Calculated properties

LAK on r2SCAN geometries run on a-InZnO (In:Zn = 1:2), In atom (neighbours O at 2.07, 2.08, 2.13 and 2.23 Å; nearest metal In at 2.86 Å; 4.76 Å from the defect) at an O vacancy (charge +1; the missing O was bonded to 2 In and 2 Zn; nearest metals Zn at 2.1 Å, Zn at 2.2 Å, In at 2.3 Å, In at 2.6 Å and Zn at 3.3 Å) (remark: not checked against measurements; a learned potential made the glass; it may ionize in a larger cell; the isotropic part lacks core polarization; this form is never the stable one in HSE06) finished: ¹¹⁵In isotropic hyperfine coupling constant = 1748 MHz, weakest principal hyperfine coupling to the indium-115 nucleus = 1682 MHz, intermediate-magnitude principal value of the ¹¹⁵In hyperfine tensor = 1687 MHz, largest-magnitude eigenvalue of the In-115 hyperfine matrix = 1875 MHz
DFT (r2SCAN) run on amorphous InGaZnO4, In atom (neighbours O at 2.11, 2.14, 2.17, 2.20 and 2.26 Å; nearest metal In at 3.22 Å; 4.85 Å from the defect) at an O vacancy (charge +1; the missing O was bonded to 2 In, 1 Ga and 1 Zn; nearest metals Ga at 1.7 Å, In at 2.4 Å, Zn at 2.6 Å, In at 2.8 Å and Zn at 3.2 Å) (remark: not checked against measurements; a learned potential made the glass; this method's Ga and In couplings were 30 to 70% too small in two measured radicals; the isotropic part lacks core polarization; this form is never the stable one in HSE06) finished: ¹¹⁵In isotropic hyperfine coupling constant = 110 MHz, weakest principal hyperfine coupling to the indium-115 nucleus = 108 MHz, intermediate-magnitude principal value of the ¹¹⁵In hyperfine tensor = 109 MHz, largest-magnitude eigenvalue of the In-115 hyperfine matrix = 114 MHz
HSE06 on r2SCAN geometries run on a-In–Ga–Zn–O with cation ratio In:Ga:Zn = 2:1:2, In atom (neighbours O at 2.09, 2.17, 2.18, 2.19, 2.23 and 2.25 Å; nearest metal Zn at 3.02 Å; 5.12 Å from the defect) at an O vacancy (charge +1; the missing O was bonded to 2 Ga and 1 Zn; nearest metals Ga at 1.6 Å, Zn at 2.2 Å, Ga at 2.7 Å, Zn at 2.9 Å and Ga at 3.4 Å) (remark: not checked against measurements; a learned potential made the glass; this method's Ga and In couplings were 30 to 70% too small in two measured radicals; the isotropic part lacks core polarization; this form is never the stable one in HSE06) finished: ¹¹⁵In isotropic hyperfine coupling constant = 32.8 MHz, weakest principal hyperfine coupling to the indium-115 nucleus = 31.6 MHz, intermediate-magnitude principal value of the ¹¹⁵In hyperfine tensor = 31.7 MHz, largest-magnitude eigenvalue of the In-115 hyperfine matrix = 35.1 MHz
HSE06 on r2SCAN geometries run on a-In–Ga–Zn–O with cation ratio In:Ga:Zn = 1:1:2, In atom (neighbours O at 2.06, 2.13, 2.16, 2.32 and 2.34 Å; nearest metal Zn at 2.98 Å; 2.13 Å from the defect) at an O vacancy (charge +1; the missing O was bonded to 2 In, 1 Ga and 1 Zn; nearest metals Ga at 1.9 Å, In at 2.1 Å, Zn at 2.5 Å, In at 2.7 Å and Ga at 3.0 Å) (remark: not checked against measurements; a learned potential made the glass; this method's Ga and In couplings were 30 to 70% too small in two measured radicals; the isotropic part lacks core polarization; this form is never the stable one in HSE06) finished: ¹¹⁵In isotropic hyperfine coupling constant = 857 MHz, weakest principal hyperfine coupling to the indium-115 nucleus = 824 MHz, intermediate-magnitude principal value of the ¹¹⁵In hyperfine tensor = 827 MHz, largest-magnitude eigenvalue of the In-115 hyperfine matrix = 919 MHz
LAK on r2SCAN geometries run on a-In–Ga–Zn–O with cation ratio In:Ga:Zn = 3:1:1, In atom (neighbours O at 2.09, 2.13, 2.17, 2.18, 2.21 and 2.55 Å; nearest metal In at 3.13 Å; 5.32 Å from the defect) at an O vacancy (charge +1; the missing O was bonded to 4 In; nearest metals In at 2.1 Å, In at 2.2 Å, In at 2.5 Å, In at 2.6 Å and In at 3.6 Å) (remark: not checked against measurements; a learned potential made the glass; the structure isn't a minimum in HSE06; the isotropic part lacks core polarization; this form is never the stable one in HSE06) finished: ¹¹⁵In isotropic hyperfine coupling constant = 46.4 MHz, weakest principal hyperfine coupling to the indium-115 nucleus = 44.8 MHz, intermediate-magnitude principal value of the ¹¹⁵In hyperfine tensor = 45.0 MHz, largest-magnitude eigenvalue of the In-115 hyperfine matrix = 49.4 MHz
HSE06 on r2SCAN geometries run on a-InGaO (In:Ga = 3:1), In atom (neighbours O at 2.11, 2.14, 2.16 and 2.21 Å; nearest metal In at 2.90 Å; 2.14 Å from the defect) with the most spin in its sphere at an O vacancy holding one H (charge 0; as H on metal; the missing O was bonded to 2 In and 1 Ga; nearest metals In at 2.0 Å, In at 2.1 Å, In at 3.4 Å, In at 3.5 Å and In at 3.7 Å) (remark: not checked against measurements; a learned potential made the glass; this method's Ga and In couplings were 30 to 70% too small in two measured radicals; the isotropic part lacks core polarization; this form is never the stable one in HSE06) finished: ¹¹⁵In isotropic hyperfine coupling constant = 2695 MHz, weakest principal hyperfine coupling to the indium-115 nucleus = 2620 MHz, intermediate-magnitude principal value of the ¹¹⁵In hyperfine tensor = 2623 MHz, largest-magnitude eigenvalue of the In-115 hyperfine matrix = 2840 MHz
LAK on r2SCAN geometries run on amorphous In-Ga-Zn oxide (In:Ga:Zn = 1:2:1), In atom (neighbours O at 2.09, 2.15, 2.55 and 2.64 Å; nearest metal In at 3.14 Å; 2.6 Å from the defect) with the most spin in its sphere at an O vacancy holding one H (charge 0; as H on metal; the missing O was bonded to 1 In and 2 Zn; nearest metals Zn at 1.8 Å, Zn at 1.8 Å, In at 2.6 Å, Ga at 3.3 Å and Ga at 3.7 Å) (remark: not checked against measurements; a learned potential made the glass; the isotropic part lacks core polarization; this form is never the stable one in HSE06) finished: ¹¹⁵In isotropic hyperfine coupling constant = 8607 MHz, weakest principal hyperfine coupling to the indium-115 nucleus = 8523 MHz, intermediate-magnitude principal value of the ¹¹⁵In hyperfine tensor = 8533 MHz, largest-magnitude eigenvalue of the In-115 hyperfine matrix = 8766 MHz
LAK on r2SCAN geometries run on a-In–Ga–Zn–O with cation ratio In:Ga:Zn = 3:1:2, In atom (neighbours O at 2.11, 2.11 and 2.14 Å; nearest metal In at 3.16 Å; 1.76 Å from the defect) with the most spin in its sphere at an O vacancy (charge +1; the missing O was bonded to 1 In, 1 Ga and 2 Zn; nearest metals In at 1.8 Å, Zn at 2.2 Å, Zn at 2.6 Å, Ga at 3.0 Å and Ga at 3.6 Å) (remark: not checked against measurements; a learned potential made the glass; the isotropic part lacks core polarization; this form is never the stable one in HSE06) finished: ¹¹⁵In isotropic hyperfine coupling constant = 4832 MHz, weakest principal hyperfine coupling to the indium-115 nucleus = 4738 MHz, intermediate-magnitude principal value of the ¹¹⁵In hyperfine tensor = 4741 MHz, largest-magnitude eigenvalue of the In-115 hyperfine matrix = 5017 MHz
DFT (r2SCAN) run on a-InGaO (In:Ga = 1:1), In atom (neighbours O at 2.09, 2.10, 2.13 and 2.29 Å; nearest metal Ga at 3.10 Å; 1.94 Å from the defect) with the most spin in its sphere at an O vacancy (charge +1; the missing O was bonded to 1 In and 2 Ga; nearest metals Ga at 1.7 Å, In at 1.9 Å, Ga at 2.5 Å, Ga at 3.3 Å and In at 3.4 Å) (remark: not checked against measurements; a learned potential made the glass; this method's Ga and In couplings were 30 to 70% too small in two measured radicals; the isotropic part lacks core polarization; this form is never the stable one in HSE06) finished: ¹¹⁵In isotropic hyperfine coupling constant = 2056 MHz, weakest principal hyperfine coupling to the indium-115 nucleus = 1969 MHz, intermediate-magnitude principal value of the ¹¹⁵In hyperfine tensor = 1971 MHz, largest-magnitude eigenvalue of the In-115 hyperfine matrix = 2230 MHz
LAK on r2SCAN geometries run on a-InZnO (In:Zn = 1:5), In atom (neighbours O at 2.04, 2.09, 2.11, 2.26 and 2.28 Å; nearest metal Zn at 3.05 Å; 4.78 Å from the defect) at an O vacancy holding two H (charge +1; as two H on metals; the missing O was bonded to 4 Zn; nearest metals Zn at 1.8 Å, Zn at 1.9 Å, Zn at 2.3 Å, Zn at 2.4 Å and Zn at 3.1 Å) (remark: a learned potential made the glass; the structure isn't a minimum in HSE06; the isotropic part lacks core polarization; this form is never the stable one in HSE06) finished: ¹¹⁵In isotropic hyperfine coupling constant = -37.9 MHz, weakest principal hyperfine coupling to the indium-115 nucleus = -36.0 MHz, intermediate-magnitude principal value of the ¹¹⁵In hyperfine tensor = -38.5 MHz, largest-magnitude eigenvalue of the In-115 hyperfine matrix = -39.2 MHz
HSE06 on r2SCAN geometries run on a-In–Ga–Zn–O with cation ratio In:Ga:Zn = 4:1:1, In atom (neighbours O at 2.03, 2.08, 2.08 and 2.08 Å; nearest metal Zn at 3.02 Å; 2.51 Å from the defect) at an O vacancy holding one H (charge 0; as H on metal; the missing O was bonded to 3 In and 1 Ga; nearest metals In at 1.8 Å, In at 1.9 Å, In at 2.5 Å, In at 3.3 Å and In at 3.4 Å) (remark: not checked against measurements; a learned potential made the glass; it may ionize in a larger cell; this method's Ga and In couplings were 30 to 70% too small in two measured radicals; the isotropic part lacks core polarization; this form is never the stable one in HSE06) finished: ¹¹⁵In isotropic hyperfine coupling constant = 47.1 MHz, weakest principal hyperfine coupling to the indium-115 nucleus = 45.0 MHz, intermediate-magnitude principal value of the ¹¹⁵In hyperfine tensor = 46.3 MHz, largest-magnitude eigenvalue of the In-115 hyperfine matrix = 50.1 MHz
DFT (r2SCAN) run on a-In–Ga–Zn–O with cation ratio In:Ga:Zn = 3:2:1, In atom (neighbours O at 2.16, 2.17, 2.18, 2.20, 2.22 and 2.31 Å; nearest metal Zn at 3.20 Å; 4.37 Å from the defect) at an O vacancy (charge +1; the missing O was bonded to 2 In and 1 Ga; nearest metals In at 1.8 Å, In at 2.1 Å, Ga at 2.3 Å, In at 3.0 Å and Ga at 3.4 Å) (remark: not checked against measurements; a learned potential made the glass; it may ionize in a larger cell; this method's Ga and In couplings were 30 to 70% too small in two measured radicals; the isotropic part lacks core polarization; this form is never the stable one in HSE06) finished: ¹¹⁵In isotropic hyperfine coupling constant = 92.7 MHz, weakest principal hyperfine coupling to the indium-115 nucleus = 92.2 MHz, intermediate-magnitude principal value of the ¹¹⁵In hyperfine tensor = 92.5 MHz, largest-magnitude eigenvalue of the In-115 hyperfine matrix = 93.5 MHz
LAK on r2SCAN geometries run on a-In–Ga–Zn–O with cation ratio In:Ga:Zn = 2:1:3, In atom (neighbours O at 2.08, 2.10, 2.14, 2.16 and 2.16 Å; nearest metal Zn at 2.93 Å; 5.45 Å from the defect) at an O vacancy (charge +1; the missing O was bonded to 2 In and 2 Zn; nearest metals In at 1.8 Å, Zn at 1.8 Å, Zn at 2.4 Å, In at 2.4 Å and Zn at 3.7 Å) (remark: not checked against measurements; a learned potential made the glass; it may ionize in a larger cell; the isotropic part lacks core polarization; this form is never the stable one in HSE06) finished: ¹¹⁵In isotropic hyperfine coupling constant = 51.4 MHz, weakest principal hyperfine coupling to the indium-115 nucleus = 48.3 MHz, intermediate-magnitude principal value of the ¹¹⁵In hyperfine tensor = 48.7 MHz, largest-magnitude eigenvalue of the In-115 hyperfine matrix = 57.1 MHz
LAK on r2SCAN geometries run on a-In–Ga–Zn–O with cation ratio In:Ga:Zn = 1:3:2, In atom (neighbours O at 2.04, 2.13, 2.15 and 2.52 Å; nearest metal Ga at 2.92 Å; 2.04 Å from the defect) with the most spin in its sphere at an O vacancy (charge +1; the missing O was bonded to 2 In, 1 Ga and 1 Zn; nearest metals In at 2.0 Å, In at 2.0 Å, Ga at 2.2 Å, Zn at 2.5 Å and Zn at 3.6 Å) (remark: not checked against measurements; a learned potential made the glass; the isotropic part lacks core polarization; this form is never the stable one in HSE06) finished: ¹¹⁵In isotropic hyperfine coupling constant = 3895 MHz, weakest principal hyperfine coupling to the indium-115 nucleus = 3814 MHz, intermediate-magnitude principal value of the ¹¹⁵In hyperfine tensor = 3819 MHz, largest-magnitude eigenvalue of the In-115 hyperfine matrix = 4053 MHz
HSE06 on r2SCAN geometries run on a-InGaO (In:Ga = 1:2), In atom (neighbours O at 2.10, 2.11, 2.21, 2.23, 2.36 and 2.46 Å; nearest metal Ga at 3.15 Å; 4.54 Å from the defect) at an O vacancy (charge +1; the missing O was bonded to 1 In and 2 Ga; nearest metals Ga at 1.7 Å, In at 2.1 Å, Ga at 2.5 Å, In at 3.1 Å and Ga at 3.6 Å) (remark: not checked against measurements; a learned potential made the glass; this method's Ga and In couplings were 30 to 70% too small in two measured radicals; the isotropic part lacks core polarization; this form is never the stable one in HSE06) finished: ¹¹⁵In isotropic hyperfine coupling constant = 33.7 MHz, weakest principal hyperfine coupling to the indium-115 nucleus = 32.8 MHz, intermediate-magnitude principal value of the ¹¹⁵In hyperfine tensor = 33.3 MHz, largest-magnitude eigenvalue of the In-115 hyperfine matrix = 35.1 MHz
HSE06 on r2SCAN geometries run on a-InZnO (In:Zn = 2:1), In atom (neighbours O at 2.05, 2.13, 2.13, 2.13 and 2.20 Å; nearest metal In at 3.24 Å; 4.84 Å from the defect) at an O vacancy (charge +1; the missing O was bonded to 3 In and 1 Zn; nearest metals In at 1.8 Å, In at 2.2 Å, Zn at 2.2 Å, In at 2.8 Å and In at 3.6 Å) (remark: not checked against measurements; a learned potential made the glass; it may ionize in a larger cell; this method's Ga and In couplings were 30 to 70% too small in two measured radicals; the isotropic part lacks core polarization; this form is never the stable one in HSE06) finished: ¹¹⁵In isotropic hyperfine coupling constant = 84.0 MHz, weakest principal hyperfine coupling to the indium-115 nucleus = 82.0 MHz, intermediate-magnitude principal value of the ¹¹⁵In hyperfine tensor = 82.0 MHz, largest-magnitude eigenvalue of the In-115 hyperfine matrix = 89.0 MHz
HSE06 on r2SCAN geometries run on a-In–Ga–Zn–O with cation ratio In:Ga:Zn = 2:1:1, In atom (neighbours O at 2.11, 2.12, 2.14 and 2.16 Å; nearest metal Zn at 2.84 Å; 1.92 Å from the defect) with the most spin in its sphere at an O vacancy (charge +1; the missing O was bonded to 3 In and 1 Zn; nearest metals In at 1.9 Å, Zn at 2.2 Å, In at 2.3 Å, In at 2.4 Å and Ga at 3.3 Å) (remark: not checked against measurements; a learned potential made the glass; this method's Ga and In couplings were 30 to 70% too small in two measured radicals; the isotropic part lacks core polarization; this form is never the stable one in HSE06) finished: ¹¹⁵In isotropic hyperfine coupling constant = 2988 MHz, weakest principal hyperfine coupling to the indium-115 nucleus = 2905 MHz, intermediate-magnitude principal value of the ¹¹⁵In hyperfine tensor = 2912 MHz, largest-magnitude eigenvalue of the In-115 hyperfine matrix = 3147 MHz
DFT (r2SCAN) run on amorphous In-Ga-Zn oxide (In:Ga:Zn = 4:2:3), In atom (neighbours O at 2.13, 2.15, 2.16, 2.18, 2.37 and 2.39 Å; nearest metal Zn at 3.19 Å; 4.53 Å from the defect) at interstitial H (charge 0; as H on metal; nearest metals Zn at 1.8 Å, In at 2.0 Å, Zn at 3.1 Å, In at 3.1 Å and Zn at 3.1 Å) (remark: a learned potential made the glass; the structure isn't a minimum in HSE06; this method's Ga and In couplings were 30 to 70% too small in two measured radicals; the isotropic part lacks core polarization; this form is never the stable one in HSE06) finished: ¹¹⁵In isotropic hyperfine coupling constant = -92.0 MHz, weakest principal hyperfine coupling to the indium-115 nucleus = -89.0 MHz, intermediate-magnitude principal value of the ¹¹⁵In hyperfine tensor = -93.0 MHz, largest-magnitude eigenvalue of the In-115 hyperfine matrix = -94.0 MHz
DFT (r2SCAN) run on a-In–Ga–Zn–O with cation ratio In:Ga:Zn = 1:3:6, In atom (neighbours O at 2.06, 2.08, 2.14, 2.23, 2.30 and 2.32 Å; nearest metal Zn at 3.01 Å; 4.32 Å from the defect) at an O vacancy holding two H (charge +1; as two H on metals; the missing O was bonded to 4 Zn; nearest metals Zn at 1.8 Å, Zn at 2.1 Å, Zn at 2.5 Å, Zn at 2.8 Å and Ga at 3.4 Å) (remark: a learned potential made the glass; the structure isn't a minimum in HSE06; this method's Ga and In couplings were 30 to 70% too small in two measured radicals; the isotropic part lacks core polarization; this form is never the stable one in HSE06) finished: ¹¹⁵In isotropic hyperfine coupling constant = -88.0 MHz, weakest principal hyperfine coupling to the indium-115 nucleus = -84.0 MHz, intermediate-magnitude principal value of the ¹¹⁵In hyperfine tensor = -89.0 MHz, largest-magnitude eigenvalue of the In-115 hyperfine matrix = -90.0 MHz
DFT (r2SCAN) run on amorphous In-Ga-Zn oxide (In:Ga:Zn = 1:4:1), In atom (neighbours O at 2.06, 2.07, 2.13, 2.18 and 2.21 Å; nearest metal Ga at 3.08 Å; 4.65 Å from the defect) at an O vacancy (charge +1; the missing O was bonded to 1 In and 3 Ga; nearest metals Ga at 1.8 Å, Ga at 2.1 Å, Ga at 2.5 Å, In at 2.5 Å and Ga at 3.2 Å) (remark: not checked against measurements; a learned potential made the glass; this method's Ga and In couplings were 30 to 70% too small in two measured radicals; the isotropic part lacks core polarization; this form is never the stable one in HSE06) finished: ¹¹⁵In isotropic hyperfine coupling constant = 103 MHz, weakest principal hyperfine coupling to the indium-115 nucleus = 101 MHz, intermediate-magnitude principal value of the ¹¹⁵In hyperfine tensor = 101 MHz, largest-magnitude eigenvalue of the In-115 hyperfine matrix = 106 MHz
HSE06 on r2SCAN geometries run on a-In–Ga–Zn–O with cation ratio In:Ga:Zn = 2:3:1, In atom (neighbours O at 2.06, 2.17, 2.25 and 2.25 Å; nearest metal Zn at 2.94 Å; 3.85 Å from the defect) with the most spin in its sphere at an O vacancy holding one H (charge 0; as H on metal; the missing O was bonded to 1 In and 2 Ga; nearest metals In at 2.0 Å, Zn at 2.2 Å, In at 3.1 Å, Ga at 3.2 Å and Ga at 3.2 Å) (remark: not checked against measurements; a learned potential made the glass; this method's Ga and In couplings were 30 to 70% too small in two measured radicals; the isotropic part lacks core polarization; this form is never the stable one in HSE06) finished: ¹¹⁵In isotropic hyperfine coupling constant = 4584 MHz, weakest principal hyperfine coupling to the indium-115 nucleus = 4489 MHz, intermediate-magnitude principal value of the ¹¹⁵In hyperfine tensor = 4490 MHz, largest-magnitude eigenvalue of the In-115 hyperfine matrix = 4773 MHz
HSE06 on r2SCAN geometries run on a-InZnO (In:Zn = 5:1), In atom (neighbours O at 2.14, 2.19, 2.19, 2.19, 2.25 and 2.27 Å; nearest metal In at 3.21 Å; 4.84 Å from the defect) at an O vacancy (charge +1; the missing O was bonded to 4 In; nearest metals In at 1.9 Å, In at 2.1 Å, In at 2.4 Å, In at 2.9 Å and In at 3.7 Å) (remark: not checked against measurements; a learned potential made the glass; it may ionize in a larger cell; this method's Ga and In couplings were 30 to 70% too small in two measured radicals; the isotropic part lacks core polarization; this form is never the stable one in HSE06) finished: ¹¹⁵In isotropic hyperfine coupling constant = 93.0 MHz, weakest principal hyperfine coupling to the indium-115 nucleus = 91.0 MHz, intermediate-magnitude principal value of the ¹¹⁵In hyperfine tensor = 91.0 MHz, largest-magnitude eigenvalue of the In-115 hyperfine matrix = 97.0 MHz
DFT (r2SCAN) run on a-In–Ga–Zn–O with cation ratio In:Ga:Zn = 5:1:6, In atom (neighbours O at 2.08, 2.11, 2.12, 2.13 and 2.19 Å; nearest metal Ga at 3.07 Å; 4.79 Å from the defect) at an O vacancy (charge +1; the missing O was bonded to 2 In and 1 Ga; nearest metals Ga at 1.6 Å, In at 2.0 Å, Zn at 3.2 Å, Zn at 3.3 Å and In at 3.3 Å) (remark: not checked against measurements; a learned potential made the glass; this method's Ga and In couplings were 30 to 70% too small in two measured radicals; the isotropic part lacks core polarization; this form is never the stable one in HSE06) finished: ¹¹⁵In isotropic hyperfine coupling constant = 24.7 MHz, weakest principal hyperfine coupling to the indium-115 nucleus = 22.0 MHz, intermediate-magnitude principal value of the ¹¹⁵In hyperfine tensor = 22.8 MHz, largest-magnitude eigenvalue of the In-115 hyperfine matrix = 29.2 MHz